Calculated properties

bare W(110) versus amorphous SiO2 with 4.1 OH per nm², initial uptake of WCl5 after the inhibitor (dimethylamino)trimethylsilane (100 Pa; a full layer wherever it stays), precursor at 10 Pa by transition-state theory on optB88-vdW//r2SCAN+rVV10 (no better than guessing on published processes) (remark: r2SCAN+rVV10 missed its lab check on sticking probabilities; first steps on ideal surfaces, not a film's selectivity; one patch of a glass that a learned potential made; the slab has a lower form; this approach missed its lab check on selectivity; uptake on W(110) may be too high) => log10 of the uptake rate on W(110) over that on SiO2 (250 °C) 16.3